Simulation summary

[r2SCAN meta-GGA] YNi6Pt6 (Immm): mean Y Bader volume = 13.2 Å³, mean Ni Bader volume = 10.4 Å³, mean Pt Bader volume = 18.0 Å³